r²SCAN run on orthorhombic YWN3 (space group Cmcm), (001) facet, 6.0 Å film finished: specific surface energy = 1.2 J/m²
MACE-MPA-0 (machine-learned potential) run on rhombohedral NiSnO3 (space group R-3), (10-11) facet, 8.6 Å film finished: specific surface energy = 1.6 J/m²